Calculated properties

- alpha-quartz silica, gallium dopant on a silicon site neighboring a gallium dopant on a silicon site, charge -1, spin 1/2, about C1 symmetry, nucleus: Ga with 4 O at 1.78 to 1.90 Å, part of the defect, 1.9 Å from the atom with the most spin: HSE06 (remark: the isotropic part lacks core polarization) principal ⁶⁹Ga hyperfine value (smallest in size) -76.5 MHz, principal ⁶⁹Ga hyperfine value (middle in size) -80.5 MHz, principal ⁶⁹Ga hyperfine value (largest in size) -82.5 MHz